We ran DFT-r2SCAN on LiTa2Ru3 in P4/mmm, no. 123 and found that its volume-normalized absorption cross section of a small nanosphere in water (400–700 nm) is 8.6 μm²/μm³ and its volume-normalized absorption cross section of a small nanosphere in water (700–1350 nm) is 3.7 μm²/μm³. We ran DFT-r2SCAN on YScGa4 in F-43m, no. 216 and found that its nearest-neighbour Ga–Ga distance is 2.68 Å, its shortest Sc–Ga distance is 3.15 Å and its shortest Y–Ga distance is 3.15 Å. When FeSi-type RuSi in P213 is calculated with DFT-r2SCAN, the electric field gradient (EFG) V_zz at ruthenium nuclei is 11.5 ×10²¹ V/m², the EFG asymmetry parameter η at the Ru site is 0.00, the magnitude of the Ru quadrupole coupling constant is 128 MHz, the highest nuclear quadrupole resonance frequency of ruthenium is 38.5 MHz, the electric field gradient (EFG) V_zz at silicon nuclei is -3.41 ×10²¹ V/m² and the EFG asymmetry parameter η at the Si site is 0.00. We ran DFT-r2SCAN on BaCu3Se3 in Pm-3n and found that its elastic stiffness constant C11 is 78.8 GPa, its elastic stiffness constant C12 is 59.0 GPa and its elastic stiffness constant C44 is 5.7 GPa. When Sr3Al2P4 in Pnnm is calculated with r2SCAN+rVV10, the formation energy from the elements is -1.2 eV/atom. When Ag2CrF8 in P-1, no. 2 is calculated with DFT-r2SCAN, the electron DOS effective mass is 2.1 mₑ, the conduction band effective density of states N_c at 300 K is 7.8e+19 cm^-3, the CB1–CB2 separation within the CBM spin channel is 0.06 eV, the effective hole mass is 4.8 mₑ, the m_dh* is 12 mₑ and the VB effective density of states at 300 K is 9.8e+20 cm^-3. When AgOs2F12 in P-1, no. 2 is calculated with r2SCAN+rVV10, the electric field gradient (EFG) V_zz at silver nuclei is -10.0 ×10²¹ V/m² and the EFG asymmetry parameter η at the Ag site is 0.29. We ran DFT-r2SCAN on Co5Si in P4/mmm, no. 123 and found that its shortest Co–Si distance is 2.33 Å and its nearest-neighbour Co–Co distance is 2.45 Å. When Ba2RhCu in P63/mmc, no. 194 is calculated with r2SCAN+rVV10, the volume-normalized absorption cross section of a small nanosphere in water (400–700 nm) is 20 μm²/μm³ and the volume-normalized absorption cross section of a small nanosphere in water (700–1350 nm) is 9.6 μm²/μm³. When C4H6O6 in P21, no. 4 is calculated with r2SCAN+rVV10, the 2p-projected electron count per C site in the occupied bands is 2.1, the centre of gravity of the occupied C 2p states with respect to the top of the valence band is -5.65 eV, the 1s-projected electron count per H site in the occupied bands is 0.5, the centre of gravity of the occupied H 1s states with respect to the top of the valence band is -6.32 eV, the 2p-projected electron count per O site in the occupied bands is 4.6 and the centre of gravity of the occupied O 2p states with respect to the top of the valence band is -3.77 eV. We ran DFT-r2SCAN on MgIr2Sn in P4/mmm, no. 123 and found that its electric field gradient (EFG) V_zz at magnesium nuclei is -1.09 ×10²¹ V/m², its EFG asymmetry parameter η at the Mg site is 0.00, its magnitude of the Mg quadrupole coupling constant is 5.22 MHz, its highest nuclear quadrupole resonance frequency of magnesium is 1.57 MHz, its electric field gradient (EFG) V_zz at tin nuclei is 2.29 ×10²¹ V/m² and its EFG asymmetry parameter η at the Sn site is 0.00. When BiNiTeO6 in P-31c, no. 163 is calculated with r2SCAN+U, the 6s-projected electron count per Bi site in the occupied bands is 1.8, the bismuth 6s band centre (filled states only, Fermi level at zero) is -8.39 eV, the 6p-projected electron count per Bi site in the occupied bands is 1.2, the bismuth 6p band centre (filled states only, Fermi level at zero) is -4.61 eV, the 3d-projected electron count per Ni site in the occupied bands is 8.1 and the nickel 3d band centre (filled states only, Fermi level at zero) is -3.13 eV.